MACE-MPA-0 (machine-learned potential) predicts that AlInNAs (space group P3m1, trigonal) has a cell volume per atom of 19.2 Å³/atom.